## orthorhombic MgRhGe2 (Cmcm, #63), (010) surface
r²SCAN results
E_surf: 0.98 J m⁻²

## tetragonal ZrTi2Al5 (I4/mmm, #139), (100) surface
r²SCAN results
E_surf: 1.84 J m⁻²